Calculated properties

Formula  Space group  System  Functional  Remark  Result
ruthenium impurity at the CSL Σ9 (221)[1-10] symmetric tilt boundary in fcc rhodium  -  1 solute atom per 0.87 nm²  r2SCAN  only its sign was checked against measurements; the host has moments that may be an artifact  Rice-Wang change in cleavage work per impurity atom (negative when embrittling), impurity at its minimum-energy site on either cleaved surface -0.05 eV; change in work of separation per unit area (solute at its most stable site on either fracture surface) -0.01 J/m2
beta-gallium sesquioxide  -  substitutional Li on the Ga site (LiGa), charge 0, spin 1, on the Ga site with 4 O at a mean 1.84 Å, about C1 symmetry, nucleus: Ga with 6 O at 1.92 to 2.08 Å, 4.41 Å from the atom with the most spin  r²SCAN on HSE06 geometries  -  nuclear quadrupole coupling constant (NQCC) of gallium-69 -8.41 MHz; site spin magnetisation (Voronoi-cell integration) -0.007 electrons
O interstitial in amorphous In-Ga-Zn-O (In:Ga:Zn = 4:1:1)  -  charge 0, as a peroxide ion, with O bonded to Ga at 2.00 Å, In at 2.26 Å, Zn at 2.30 Å, and O bonded to Zn at 1.99 Å, Ga at 2.03 Å, In at 2.28 Å  r2SCAN  a learned potential made the glass  O–O bond distance 1.523 Å; harmonic frequency of the defect's highest localized mode with the host clamped 819 cm⁻¹; average partial charge of that oxygen from Bader analysis -0.73 e
the reaction Sc(acac)3* → Sc(CH3C(O)CHC(CH2)O)(acac)2* + H* on Al/Sc-terminated Al3Sc(111) precovered with 10.3 Sc per nm²  -  2.03 nm² cell, acac: acetylacetonate  rev-vdW-DF2  this method missed its lab check on clean surfaces' barriers; the surface itself rearranges  ETS relative to the gas-phase reactant -10.98 eV
InGaZnO4 quenched into the amorphous state at 3 K ps⁻¹  -  O atom (of a hydroxyl; neighbours In at 2.14 Å (which has 5 O), In at 2.25 Å (5 O); H at 0.979 Å; 0.98 Å from the defect) at interstitial H (charge +1; as a hydroxyl; nearest metals In at 2.6 Å, In at 2.6 Å, In at 2.6 Å, Zn at 2.7 Å and Zn at 3.0 Å), 1 eV broadening, energies calibrated against the measured ZnO peak  r²SCAN with a full core hole  not checked against measurements; a learned potential made the glass  O K-edge absorption cross section at the 1st of 3 peaks 0.69 Mb; oxygen K-edge photoabsorption cross section at peak 2 of 3 1.03 Mb; O K-edge XAS peak height (absolute cross section, 3rd of 3 peaks) 1.13 Mb
SiF4* → SiF3* + F* on Si-terminated IrSi(011) (b < a < c) with 15.3 Si nm⁻² preadsorbed  -  1.57 nm² surface supercell  optB88-vdW//rev-vdW-DF2  not checked against measurements; the surface itself rearranges; the layer is metastable  energy of reaction with all species adsorbed separately -1.50 eV
polar orthorhombic (Pca21) Hf0.5Zr0.5O2 with Sc on 12.5% of the cation sites and Mo on 6.25% of the cation sites  -  zero external stress, single Hf13Zr13Sc4Mo2O64 SQS cell, concerted ferroelectric switching via tetragonal geometry  r²SCAN+rVV10  not checked against measurements  ferroelectric switching barrier 35.3 meV per formula unit; reaction energy of polarization switching, E_final − E_initial, without dopant rearrangement 4.0 meV per formula unit; Ps along c (ΔP/2) 49.8 μC cm⁻²
gaseous RuO2(OH)  -  name: hydroxodioxoruthenium  binary-encounter-Bethe (BEB) theory on G0W0 levels//ωB97X-D3(BJ)  not checked against measurements  total electron-impact ionization cross section at 12 eV 0.193 Å²; total electron-impact ionization cross section at 15 eV 1.00 Å²; total electron-impact ionization cross section at 20 eV 2.98 Å²; total electron-impact ionization cross section at 30 eV 5.93 Å²; total electron-impact ionization cross section at 50 eV 8.75 Å²; total electron-impact ionization cross section at 70 eV 9.70 Å²
zincblende Si0.5Ge0.5  F-43m, #216  complex formed by a Si-site vacancy and a Ge-site vacancy (VSi–VGe), an ordered alloy, charge +1, spin 1/2, about Cs symmetry, nucleus: Si with 4 Ge at 2.40 Å, 11.8 Å from the atom with the most spin  r²SCAN on HSE06 geometries  -  site spin magnetisation (Voronoi-cell integration) 0.010 electrons
gaseous AlMe(NMe2)  -  name: (dimethylamido)(methyl)aluminium  G0W0@ωB97X-D3(BJ)//ωB97X-D3(BJ)  not checked against measurements  binding energy of occupied level 13, counted from the highest, with levels of like energy grouped 21.9 eV; binding energy of occupied level 14, counted from the highest, with levels of like energy grouped 22.7 eV; binding energy of occupied level 15, counted from the highest, with levels of like energy grouped 27.2 eV
unpassivated clean InN(10-10) surface  -  neutral Y atom on In's site, surface cell area 1.61 nm²  r²SCAN+rVV10  -  net atomic charge of Y from Bader analysis, top layer 1.99 e; q_Bader(Y), second atomic layer 2.01 e; Y Bader charge, third atomic layer 2.01 e; net Bader charge on the Y atom, fourth atomic layer 2.01 e; Bader charge of Y in the sixth atomic layer 2.01 e
single Mn adatom at an A step (with a square microfacet) of Ir(111)  -  -  transition-state theory on RPBE with r²SCAN+rVV10's prefactor  the same calculation in r2SCAN+rVV10 missed its lab check on barriers; only a scale, as the barrier is under 3 kT  single-path rate of terrace migration by hopping at 400 °C 1.4e+11 s⁻¹
Ru(0001) slab with an ordered (2×2) overlayer of O adatoms in threefold hcp positions (¼ monolayer)  -  surface O atom (bonded to Ru, and to Ti of the adsorbate; 0.8 Å above the adsorbate-free surface's top heavy atom) beside reacted TiBr4 (split into Br3Ti (on O and Ru) and Br (on Ru)), adsorption density 0.99 nm⁻²  r²SCAN on r²SCAN+rVV10 geometries  other products may be lower  Bader effective charge of oxygen in the ground state -0.94 e; Bader charge on core-ionised O, counting the hole's positive charge -0.66 e
4H-carborundum  -  substitutional S on the Si site (SSi), 4H polytype, charge +2, C3v symmetry, local vibrational mode: the 2nd highest of 3, mostly of atoms other than the defect's S, 2-fold degenerate, in a phonon gap  r2SCAN  its lab check passed, but had no case like this  vibrational isotope shift Δν in the harmonic approximation with the defect's S changed from ³²S to ³⁴S -1.6 cm⁻¹
α-cristobalite SiO2(101) surface with 4.9 F atoms per nm²  -  C atom (bonded to 3 H and N; one of 4 alike) of intact adsorbed SiMe2(NMe2)2, adsorption density 0.61 nm⁻²  PBEsol ΔSCF on r²SCAN+rVV10 geometries  its lab check passed, but had no case like this  C 1s BE (vs. E_vac of the adsorbate-free surface, one-point calibration to experiment) 291.81 eV
N_O + H near the interface of amorphous SiO2 on amorphous InGaZnO4  -  3.0 Å into the a-InGaZnO4 from interface 1  TASK  one site in one model; a metastable level in HSE06; the glass itself may hold the carrier; the passivant doesn't stay bonded at the defect; includes a wider rearrangement of the stack; an unsure charge correction; the same calculation in HSE06 missed its lab check  (+6/+5) charge transition level above the VBM of amorphous InGaZnO4 1.82 eV